| Compound | Case | Method | Remark | Result |
|---|---|---|---|---|
| wurtzite AlN with In on 33.3% of the cation sites | (0001) film at -2% biaxial strain, one quasi-random Al32In16N48 cell, lowest unconstrained path found for polarization reversal in 48 formula units | r2SCAN+rVV10 | not checked against measurements | switching barrier 99.9 meV per formula unit |
| cerium-doped Hf0.5Zr0.5O2 in the polar Pca2_1 phase, Ce on 12.5% of cation sites | zero stress, single Hf14Zr14Ce4O64 SQS cell, homogeneous polarization switching with polar and spacer layers interchanged | HSE06 on r2SCAN+rVV10 geometries | not checked against measurements; the band's highest image may be no saddle; may be too low, as this method's own top may lie elsewhere; another path to the same state is lower | switching barrier 22.8 meV per formula unit |
| polar Pca2₁ phase of Hf0.5Zr0.5O2 with 18.8 cat.% Sb and compensating vacancies on 4.69% of O sites | zero stress, single Hf13Zr13Sb6O61 SQS, lowest-energy unconstrained switching path found, 32 f.u. reversed | GGA-PBEsol | not checked against measurements | switching barrier 70.2 meV per formula unit |
| polar orthorhombic (Pca21) ZrO2 with Sc on 6.25% of the cation sites and Ta on 6.25% of the cation sites | stress-free, one quasi-random Zr28Sc2Ta2O64 cell, lowest unconstrained path found for polarization reversal in 32 formula units | LDA | not checked against measurements | switching barrier 38.4 meV per formula unit |
| polar orthorhombic (Pca21) HfO2 with Al on 6.25% of the cation sites and compensating vacancies on 1.56% of the O sites | (111) film at 0% biaxial strain, one quasi-random Hf30Al2O63 cell, lowest unconstrained path found for polarization reversal in 32 formula units | HSE06 on r2SCAN+rVV10 geometries | not checked against measurements | switching barrier 37.6 meV per formula unit |
| polar orthorhombic (Pca21) HfO2 with Ca on 3.12% of the cation sites and compensating vacancies on 1.56% of the O sites | (001) film at +1% biaxial strain, one quasi-random Hf31CaO63 cell, uniform polarization reversal through the tetragonal structure | r2SCAN+rVV10 | not checked against measurements; the tetragonal structure is no minimum here, so the path may pass by others | switching barrier 70.3 meV per formula unit; energy of the reversed state relative to the start, with the dopants left in place 15.0 meV per formula unit; spontaneous polarization (half the charge switched along c) 46.3 μC/cm² |
| polar orthorhombic (Pca21) ZrO2 with Al on 3.12% of the cation sites and F on 1.56% of the anion sites | zero stress, single Zr31AlO63F SQS, lowest-energy unconstrained switching path found, 32 f.u. reversed | r²SCAN | not checked against measurements | switching barrier 30.8 meV per formula unit |
| polar Pca2₁ phase of ZrO2 with 6.25 cat.% Y and compensating vacancies on 1.56% of O sites | (001) film, +2% biaxial strain, Zr30Y2O63 SQS cell, homogeneous polarization switching via Pbcm with O crossing the cation planes | LDA | not checked against measurements | switching barrier 130.8 meV per formula unit; energy of the reversed state relative to the start, with the dopants left in place 2.7 meV per formula unit; spontaneous polarization (half the charge switched along c) 67.2 μC/cm² |
| polar Pca2₁ phase of ZrO2 with 6.25 cat.% Sc and compensating vacancies on 1.56% of O sites | film orientation (111), biaxial strain -3%, one Zr30Sc2O63 SQS, switching path: uniform, via tetragonal | r²SCAN | not checked against measurements | switching barrier 13.4 meV per formula unit; energy of the reversed state relative to the start, with the dopants left in place -2.5 meV per formula unit; spontaneous polarization (half the charge switched along c) 51.1 μC/cm² |
| polar orthorhombic (Pca21) ZrO2 with Y on 6.25% of the cation sites, Si on 3.12% of the cation sites and compensating vacancies on 1.56% of the O sites | stress-free, one quasi-random Zr29Y2SiO63 cell, uniform polarization reversal through the tetragonal structure | r2SCAN+rVV10 | not checked against measurements | switching barrier 40.4 meV per formula unit; energy of the reversed state relative to the start, with the dopants left in place 38.5 meV per formula unit; spontaneous polarization (half the charge switched along c) 41.4 μC/cm² |
| wurtzite-type Al0.67Sc0.33N with yttrium substituted on 4.17% of the cation sites | zero stress, single Al30Sc16Y2N48 SQS, lowest-energy unconstrained switching path found, 48 f.u. reversed | GGA-PBEsol | not checked against measurements | switching barrier 57.0 meV per formula unit |
| polar orthorhombic (Pca21) Hf0.5Zr0.5O2 with Ta on 3.12% of the cation sites and N on 1.56% of the anion sites | no applied stress, one quasirandom Zr16Hf15TaO63N supercell, single-domain homogeneous reversal, Pbcm-mediated, O crossing from one side of the cation planes to the other | r2SCAN+rVV10 | not checked against measurements | switching barrier 146.1 meV per formula unit; energy of the reversed state relative to the start, with the dopants left in place 4.3 meV per formula unit; spontaneous polarization (half the charge switched along c) 67.2 μC/cm² |
| wurtzite GaN co-doped with Zn (8.33% of cation sites) and Hf (8.33% of cation sites) | zero stress, single Ga40Zn4Hf4N48 SQS, lowest-energy unconstrained switching path found, 48 f.u. reversed | r²SCAN | not checked against measurements | switching barrier 96.8 meV per formula unit |
| wurtzite GaN with Gd on 16.7% of the cation sites | stress-free, one quasi-random Ga40Gd8N48 cell, lowest unconstrained path found for polarization reversal in 48 formula units | r²SCAN | not checked against measurements | switching barrier 85.2 meV per formula unit |
| polar orthorhombic (Pca21) Hf0.5Zr0.5O2 with Y on 6.25% of the cation sites and compensating vacancies on 1.56% of the O sites | (001) film at +3% biaxial strain, one quasi-random Hf15Zr15Y2O63 cell, uniform polarization reversal with oxygen crossing the cation planes, through Pbcm | GGA-PBEsol | not checked against measurements | switching barrier 157.3 meV per formula unit; energy of the reversed state relative to the start, with the dopants left in place 4.8 meV per formula unit; spontaneous polarization (half the charge switched along c) 71.4 μC/cm² |
| wurtzite-type GaN with lanthanum substituted on 16.7% of the cation sites | (0001) film, biaxial strain ε = -3%, one Ga40La8N48 quasirandom cell, lowest-lying unconstrained +P to −P path found, 48 f.u. | HSE06 on r2SCAN+rVV10 geometries | not checked against measurements | switching barrier 70.1 meV per formula unit |
| Pca21-phase ZrO2 with silicon on 6.25% of its cation sites and charge-uncompensated vacancies on 1.56% of its O sites | zero stress, single Zr30Si2O63 SQS cell, homogeneous polarization switching with polar and spacer layers interchanged | LDA | not checked against measurements | switching barrier 33.9 meV per formula unit; energy of the reversed state relative to the start, with the dopants left in place 26.0 meV per formula unit; spontaneous polarization (half the charge switched along c) 45.8 μC/cm² |
| cerium-doped HfO2 in the polar Pca2_1 phase, Ce on 3.12% of cation sites | cell relaxed to zero stress, single Hf31CeO64 SQS, all units switched together via the tetragonal structure | GGA-PBEsol | not checked against measurements | switching barrier 72.0 meV per formula unit; energy of the reversed state relative to the start, with the dopants left in place -0.1 meV per formula unit; spontaneous polarization (half the charge switched along c) 53.1 μC/cm² |
| polar Pca2₁ orthorhombic Hf0.5Zr0.5O2 | (001) film, biaxial strain ε = -2%, one Hf16Zr16O64 quasirandom cell, lowest-lying unconstrained +P to −P path found, 32 f.u. | GGA-PBEsol | not checked against measurements; the path passes a structure below both polar states | switching barrier 28.1 meV per formula unit |
| Y,Ta-codoped polar orthorhombic HfO2 (Pca2₁) with 6.25% Y and 6.25% Ta on the cation sites | no applied stress, one quasirandom Hf28Y2Ta2O64 supercell, single-domain homogeneous reversal, Pbcm-mediated, O crossing from one side of the cation planes to the other | LDA | not checked against measurements | switching barrier 159.3 meV per formula unit; energy of the reversed state relative to the start, with the dopants left in place 0.1 meV per formula unit; spontaneous polarization (half the charge switched along c) 67.4 μC/cm² |
| polar orthorhombic (Pca21) HfO2 with Gd on 6.25% of the cation sites and compensating vacancies on 1.56% of the O sites | stress-free, one quasi-random Hf30Gd2O63 cell, uniform polarization reversal through the tetragonal structure | r2SCAN+rVV10 | not checked against measurements; the tetragonal structure is distorted | switching barrier 69.9 meV per formula unit; energy of the reversed state relative to the start, with the dopants left in place 23.9 meV per formula unit; spontaneous polarization (half the charge switched along c) 49.1 μC/cm² |
| o-HfO2 (Pca2₁, polar) with 1.56% of O sites vacant and uncompensated | (111) film at +2% biaxial strain, Hf32O63 cell, uniform polarization reversal with oxygen crossing the cation planes, through Pbcm | r2SCAN+rVV10 | not checked against measurements | switching barrier 179.0 meV per formula unit; energy of the reversed state relative to the start, with the dopants left in place 0.1 meV per formula unit; spontaneous polarization (half the charge switched along c) 70.9 μC/cm²; spontaneous polarization (normal to the film) 40.4 μC/cm² |
| polar orthorhombic (Pca21) ZrO2 with Ce on 6.25% of the cation sites, with the dopants filling adjacent cation planes in turn, normal to the polar phase's c axis | stress-free, Zr30Ce2O64 cell, uniform polarization reversal with oxygen crossing the cation planes, through Pbcm | HSE06 on r2SCAN+rVV10 geometries | not checked against measurements | switching barrier 161.0 meV per formula unit |
| tellurium-doped Hf0.5Zr0.5O2 in the polar Pca2_1 phase, Te on 3.12% of cation sites | cell relaxed to zero stress, single Zr16Hf15TeO64 SQS, all units switched together via the tetragonal structure | GGA-PBEsol | not checked against measurements | switching barrier 65.6 meV per formula unit; energy of the reversed state relative to the start, with the dopants left in place 0.5 meV per formula unit; spontaneous polarization (half the charge switched along c) 52.5 μC/cm² |
| polar orthorhombic (Pca21) ZrO2 with In on 6.25% of the cation sites and Nb on 6.25% of the cation sites | stress-free, one quasi-random Zr28In2Nb2O64 cell, lowest unconstrained path found for polarization reversal in 32 formula units | GGA-PBEsol | not checked against measurements; its saddle is one of uniform reversal | switching barrier 35.8 meV per formula unit |
| wurtzite GaN co-doped with Mg (8.33% of cation sites) and Hf (8.33% of cation sites) | zero stress, single Ga40Mg4Hf4N48 SQS, lowest-energy unconstrained switching path found, 48 f.u. reversed | r2SCAN+rVV10 | not checked against measurements | switching barrier 102.7 meV per formula unit |
| wurtzite Al0.75Sc0.25N with Y on 4.17% of the cation sites | stress-free, one quasi-random Al34Sc12Y2N48 cell, uniform polarization reversal through the layered hexagonal structure | r²SCAN | not checked against measurements | switching barrier 140.7 meV per formula unit; energy of the reversed state relative to the start, with the dopants left in place 7.3 meV per formula unit |
| wurtzite-type AlN with gadolinium substituted on 16.7% of the cation sites | (0001) film, biaxial strain ε = +1%, one Al40Gd8N48 quasirandom cell, lowest-lying unconstrained +P to −P path found, 48 f.u. | HSE06 on r2SCAN+rVV10 geometries | not checked against measurements | switching barrier 58.4 meV per formula unit |
| wurtzite GaN with Sc on 16.7% of the cation sites | (0001) film at -2% biaxial strain, one quasi-random Ga40Sc8N48 cell, uniform polarization reversal through the layered hexagonal structure | GGA-PBEsol | not checked against measurements | switching barrier 537.3 meV per formula unit; energy of the reversed state relative to the start, with the dopants left in place 0.5 meV per formula unit |
| Al,Ta-codoped polar orthorhombic Hf0.5Zr0.5O2 (Pca2₁) with 12.5% Al and 12.5% Ta on the cation sites | zero stress, single Hf12Zr12Al4Ta4O64 SQS cell, homogeneous polarization switching with polar and spacer layers interchanged | r2SCAN+rVV10 | not checked against measurements | switching barrier 21.2 meV per formula unit; energy of the reversed state relative to the start, with the dopants left in place 7.2 meV per formula unit; spontaneous polarization (half the charge switched along c) 36.8 μC/cm² |
| wurtzite GaN with Sr on 8.33% of the cation sites and Zr on 8.33% of the cation sites | stress-free, one quasi-random Ga40Sr4Zr4N48 cell, uniform polarization reversal through the layered hexagonal structure | r2SCAN+rVV10 | not checked against measurements | switching barrier 383.1 meV per formula unit; energy of the reversed state relative to the start, with the dopants left in place 20.7 meV per formula unit; spontaneous polarization (half the charge switched along c) 122.9 μC/cm² |
| polar Pca2₁ phase of HfO2 with 9.38 cat.% Be and compensating vacancies on 4.69% of O sites | no applied stress, one quasirandom Hf29Be3O61 supercell, single-domain homogeneous reversal, Pbcm-mediated, O crossing from one side of the cation planes to the other | GGA-PBEsol | not checked against measurements; the polar phase is strongly distorted; a more distorted form of the stress-free polar phase is lower; includes an atom's hop to another site | switching barrier 132.2 meV per formula unit; energy of the reversed state relative to the start, with the dopants left in place 19.0 meV per formula unit; spontaneous polarization (half the charge switched along c) 74.0 μC/cm² |